[PBEsol on HSE06 geometries] α-quartz silicon dioxide in P3₂21, No. 154, Sn–Hf defect pair (SnSi–HfSi), q = +1, S = 1/2, approximately C1 symmetry: total spin-up minus spin-down population of the Hf atoms = -0.01 electrons, total spin-up minus spin-down population of the O atoms = 1.02 electrons, total spin-up minus spin-down population of the Si atoms = 0.00 electrons, total spin-up minus spin-down population of the Sn atoms = -0.01 electrons
[r2SCAN ΔSCF on r2SCAN+rVV10 geometries] (010)-oriented β-Ga₂O₃ with a hydroxylated surface (terminal OH: 5.8 × 10¹⁴ cm⁻², bridging OH: 5.8 × 10¹⁴ cm⁻²), surface O atom (bonded to H and Ga, and to Ti of the adsorbate; accepting an H bond from O, donating an H bond to O; 0.6 Å below the adsorbate-free surface's top heavy atom) beside the adsorbed product of the step O-H* + Ti(NMe2)4 → O-Ti(NMe2)3* + HNMe2, θ = 0.73 nm⁻² (remark: its lab check passed, but had no case like this; the product may have lower forms): O 1s binding energy (referenced to the vacuum level of the adsorbate-free surface, calibrated to one measured line) = 536.41 eV, EB(O 1s) − EB(substrate O 1s) = 0.67 eV, O 1s CLS in the initial-state approximation, relative to the substrate peak = 0.07 eV, final-state component of the O 1s CLS (referenced to the substrate line) = 0.60 eV
[harmonic transition-state theory on r2SCAN+rVV10//rev-vdW-DF2] N₂H₄* → NH₂NH* + H* on Ir(211) with 1.6 hfac ligands per nm² preadsorbed, 1.82 nm² cell, hfac: hexafluoroacetylacetonate (remark: the same calculation in rev-vdW-DF2 missed its lab check on clean surfaces' barriers; any barrier to entering the layer is left out): log10 of the reactive sticking coefficient at 300 °C, neglecting site blocking by the layer = 0.0
[HSE06 hybrid DFT] hexagonal gallium(III) nitride, Ta at an interstitial site (Taᵢ), total magnetization (μB): 0 for q = +3, 1 for q = +2 (remark: the same atoms are lower as another defect; such values missed their lab check): Franck–Condon energy EFC in final charge state +3, from the ground-state geometry of initial charge state +2 = 0.65 eV, Huang–Rhys factor for lattice relaxation after the charge-state change +2 → +3, evaluated in charge state +3 = 27, ħω_eff, charge state q = +3, along the +3/+2 configuration coordinate = 20 meV, Franck–Condon energy EFC in final charge state +2, from the ground-state geometry of initial charge state +3 = 0.62 eV, Huang–Rhys factor for lattice relaxation after the charge-state change +3 → +2, evaluated in charge state +2 = 35, ħω_eff, charge state q = +2, along the +3/+2 configuration coordinate = 14 meV
[optB88-vdW//rev-vdW-DF2] dissociation HCHO* → HCO* + H* on the Mo(110) surface precovered with 1.1 toluene molecules per nm², slab area 1.75 × 10⁻¹⁴ cm² per cell (remark: the same calculation in rev-vdW-DF2 missed its lab check on clean surfaces' barriers; any barrier to entering the layer is left out): energy of the activated complex relative to the reactant in the gas phase = -1.93 eV
[DD-PBE0 on HSE06 geometries] zinc-blende gallium(III) arsenide in F4̄3m, No. 216, vacancy–Zn defect pair (VAs–ZnGa), charge -1, spin 1/2, about Cs symmetry, nucleus: As with 4 Ga at 2.44 to 2.52 Å, 5.96 Å from the atom with the most spin, mean of 2 alike (remark: this charge is never the stable one; the isotropic part lacks core polarization): ⁷⁵As isotropic hfcc = 117 MHz, ⁷⁵As anisotropic hyperfine constant b (A∥ = a + 2b) = 6.92 MHz
[DFT (PBEsol)] amorphous InGaZnO₄ surface carrying 6.9 × 10¹⁴ OH/cm², band of the Hf-Cl stretch of Cl bonded to Hf (mixed with the motion of the slab's own bonds; one mode per cell) at the reacting site before the step O-HfCl3* + H2O → O-HfCl2(OH)* + HCl (earlier: HfCl4 binds at O-H and loses Cl as HCl), computational cell 1.2 nm² in area (remark: such values missed their lab check in r2SCAN+rVV10; one small patch, and a learned potential made the glass; other bonds also changed, which the equation doesn't show; less sure, as it couples to atoms that were held): harmonic vibrational wavenumber ν̃ = 382 1/cm
[RPBE//rev-vdW-DF2] CHOH adsorbed on Ru(0001) precovered with 0.6 cymene per nm², 1.59 nm² cell, cymene: p-cymene (remark: the same calculation in rev-vdW-DF2 missed its lab check on clean surfaces; an adsorbed state may be short-lived): formation energy (gas-phase references: CH₄, H₂O, H₂) = 2.15 eV